Computed values

HSE06 on r2SCAN+rVV10 geometries run on antipolar orthorhombic (Pbca) Hf0.5Zr0.5O2 with Ca on 3.12% of the cation sites and compensating vacancies on 1.56% of the O sites, clamped to the polar phase's (111) plane at -1% biaxial strain, in its own lowest orientation, one quasi-random Zr16Hf15CaO63 cell (remark: not checked against measurements) finished: ΔE relative to the polar Pca2_1 film = -12.8 meV per formula unit
r2SCAN meta-GGA run on monoclinic (P21/c) Hf0.5Zr0.5O2 with La on 6.25% of the cation sites and compensating vacancies on 1.56% of the O sites, clamped to the polar phase's (001) plane at +2% biaxial strain, in its own lowest orientation, one quasi-random Hf15Zr15La2O63 cell (remark: not checked against measurements) finished: ΔE relative to the polar Pca2_1 film = -52.2 meV per formula unit
DFT-LDA run on germanium-doped tetragonal-phase ZrO2 (P42/nmc), doping level 6.25% of cation sites, epitaxially strained to the (001) plane of the polar phase at +1% biaxial strain, in its own lowest-energy orientation, single Zr30Ge2O64 SQS (remark: the same calculation in r2SCAN+rVV10 missed its lab check; the tetragonal cell is distorted, and is tetragonal only on average) finished: ΔE relative to the polar Pca2_1 film = -10.9 meV per formula unit
DFT (PBEsol) run on yttrium-doped tetragonal Hf0.5Zr0.5O2 (space group P42/nmc) with Y on 6.25% of its cation sites and compensating vacancies on 1.56% of its O sites, epitaxially strained to the (111) plane of the polar phase at 0% biaxial strain, in its own lowest-energy orientation, single Hf15Zr15Y2O63 SQS (remark: the same calculation in r2SCAN+rVV10 missed its lab check) finished: ΔE relative to the polar Pca2_1 film = 20.1 meV per formula unit
HSE06 on r2SCAN+rVV10 geometries run on HfO2 with the monoclinic P21/c structure and 6.25% cationic substitution by Ce, epitaxially strained to the (001) plane of the polar phase at -3% biaxial strain, in its own lowest-energy orientation, single Hf30Ce2O64 SQS (remark: not checked against measurements) finished: ΔE relative to the polar Pca2_1 film = -42.7 meV per formula unit
DFT-LDA run on polar orthorhombic (Pca21) HfO2 with Ca on 3.12% of the cation sites and compensating vacancies on 1.56% of the O sites, epitaxially strained to the (001) plane of the polar phase at +3% biaxial strain, in its own lowest-energy orientation, single Hf31CaO63 SQS (remark: not checked against measurements) finished: ΔE relative to the polar Pca2_1 film = -25.8 meV per formula unit
r2SCAN+rVV10 run on monoclinic Hf0.5Zr0.5O2, space group P21/c, doped with gallium (6.25% of cation sites) and containing 1.56% compensating oxygen vacancies, epitaxially strained to the (111) plane of the polar phase at -1% biaxial strain, in its own lowest-energy orientation, single Hf15Zr15Ga2O63 SQS (remark: not checked against measurements; the monoclinic phase is strongly distorted) finished: ΔE relative to the polar Pca2_1 film = 5.9 meV per formula unit
DFT-LDA run on oxygen-deficient HfO2 in the antipolar Pbca phase, with 1.56% of oxygen sites empty and no charge compensation, Hf32O63 supercell in its lowest-energy orientation, clamped to the -2% biaxially strained (001) plane of the polar phase (remark: not checked against measurements) finished: ΔE relative to the polar Pca2_1 film = -48.5 meV per formula unit
r2SCAN meta-GGA run on titanium-doped tetragonal-phase ZrO2 (P42/nmc), doping level 6.25% of cation sites, epitaxially strained to the (111) plane of the polar phase at -3% biaxial strain, in its own lowest-energy orientation, single Zr30Ti2O64 SQS (remark: the same calculation in r2SCAN+rVV10 missed its lab check; the tetragonal cell is distorted, and is tetragonal only on average) finished: ΔE relative to the polar Pca2_1 film = -43.3 meV per formula unit
r2SCAN+rVV10 run on monoclinic ZrO2, space group P21/c, doped with aluminum (6.25% of cation sites) and containing 1.56% compensating oxygen vacancies, epitaxially strained to the (001) plane of the polar phase at +2% biaxial strain, in its own lowest-energy orientation, single Zr30Al2O63 SQS (remark: not checked against measurements; the polar phase is strongly distorted) finished: ΔE relative to the polar Pca2_1 film = -56.8 meV per formula unit
r2SCAN meta-GGA run on antipolar orthorhombic (Pbca) ZrO2 with Ba on 3.12% of the cation sites and compensating vacancies on 1.56% of the O sites, clamped to the polar phase's (111) plane at +1% biaxial strain, in its own lowest orientation, one quasi-random Zr31BaO63 cell (remark: not checked against measurements) finished: ΔE relative to the polar Pca2_1 film = -4.4 meV per formula unit
HSE06 on r2SCAN+rVV10 geometries run on vacancy-compensated Sc-doped ZrO2 in the antipolar Pbca structure, 6.25% Sc on cation sites, 1.56% V_O on O sites, epitaxially strained to the (111) plane of the polar phase at -2% biaxial strain, in its own lowest-energy orientation, single Zr30Sc2O63 SQS (remark: not checked against measurements) finished: ΔE relative to the polar Pca2_1 film = -9.4 meV per formula unit
HSE06 on r2SCAN+rVV10 geometries run on Si-doped polar orthorhombic HfO2 (Pca2₁) with Si on 6.25% of cation sites, epitaxially strained to the (111) plane of the polar phase at -1% biaxial strain, in its own lowest-energy orientation, single Hf30Si2O64 SQS (remark: not checked against measurements) finished: ΔE relative to the polar Pca2_1 film = 0.0 meV per formula unit
DFT-LDA run on silicon-doped tetragonal-phase Hf0.5Zr0.5O2 (P42/nmc), doping level 6.25% of cation sites, epitaxially strained to the (111) plane of the polar phase at 0% biaxial strain, in its own lowest-energy orientation, single Hf15Zr15Si2O64 SQS (remark: the same calculation in r2SCAN+rVV10 missed its lab check; the tetragonal cell is distorted, and is tetragonal only on average) finished: ΔE relative to the polar Pca2_1 film = -22.2 meV per formula unit
DFT (PBEsol) run on antipolar Pbca phase of ZrO2 with 6.25% Ce substitution on the cation sublattice, epitaxially strained to the (001) plane of the polar phase at -1% biaxial strain, in its own lowest-energy orientation, single Zr30Ce2O64 SQS (remark: not checked against measurements) finished: ΔE relative to the polar Pca2_1 film = -11.8 meV per formula unit
r2SCAN+rVV10 run on tetragonal (P42/nmc) ZrO2 with Gd on 6.25% of the cation sites and compensating vacancies on 1.56% of the O sites, clamped to the polar phase's (001) plane at -1% biaxial strain, in its own lowest orientation, one quasi-random Zr30Gd2O63 cell (remark: this method missed its lab check) finished: ΔE relative to the polar Pca2_1 film = -3.5 meV per formula unit
DFT-LDA run on monoclinic (P21/c) HfO2 with Mg on 3.12% of the cation sites and compensating vacancies on 1.56% of the O sites, clamped to the polar phase's (001) plane at 0% biaxial strain, in its own lowest orientation, one quasi-random Hf31MgO63 cell (remark: not checked against measurements) finished: ΔE relative to the polar Pca2_1 film = -43.6 meV per formula unit
HSE06 on r2SCAN+rVV10 geometries run on m-phase ZrO2 with P21/c symmetry, on a (111) polar-phase template at +1% epitaxial strain, each phase in its own minimum-energy orientation (remark: not checked against measurements) finished: ΔE relative to the polar Pca2_1 film = 21.2 meV per formula unit
r2SCAN+rVV10 run on t-HfO2 (P42/nmc), on a (111) polar-phase template at -1% epitaxial strain, each phase in its own minimum-energy orientation (remark: this method missed its lab check) finished: ΔE relative to the polar Pca2_1 film = 77.4 meV per formula unit
DFT-LDA run on antipolar orthorhombic (Pbca) HfO2 with Ti on 6.25% of the cation sites, clamped to the polar phase's (111) plane at +3% biaxial strain, in its own lowest orientation, one quasi-random Hf30Ti2O64 cell (remark: not checked against measurements) finished: ΔE relative to the polar Pca2_1 film = 7.2 meV per formula unit
DFT (PBEsol) run on orthorhombic Pbcn Hf0.5Zr0.5O2, epitaxially strained to the (001) plane of the polar phase at -1% biaxial strain, in its own lowest-energy orientation, single Hf16Zr16O64 SQS (remark: not checked against measurements) finished: ΔE relative to the polar Pca2_1 film = 76.9 meV per formula unit
DFT (PBEsol) run on germanium-doped tetragonal-phase Hf0.5Zr0.5O2 (P42/nmc), doping level 6.25% of cation sites, epitaxially strained to the (001) plane of the polar phase at +2% biaxial strain, in its own lowest-energy orientation, single Hf15Zr15Ge2O64 SQS (remark: the same calculation in r2SCAN+rVV10 missed its lab check; the tetragonal cell is distorted, and is tetragonal only on average) finished: ΔE relative to the polar Pca2_1 film = -10.4 meV per formula unit
r2SCAN+rVV10 run on substoichiometric polar Pca2_1 Hf0.5Zr0.5O2 with uncompensated oxygen vacancies occupying 1.56% of the O sublattice, epitaxially strained to the (001) plane of the polar phase at -2% biaxial strain, in its own lowest-energy orientation, single Hf16Zr16O63 SQS (remark: not checked against measurements) finished: ΔE relative to the polar Pca2_1 film = -22.1 meV per formula unit
r2SCAN meta-GGA run on antipolar orthorhombic (Pbca) HfO2 with Al on 6.25% of the cation sites and compensating vacancies on 1.56% of the O sites, clamped to the polar phase's (111) plane at 0% biaxial strain, in its own lowest orientation, one quasi-random Hf30Al2O63 cell (remark: not checked against measurements) finished: ΔE relative to the polar Pca2_1 film = 2.5 meV per formula unit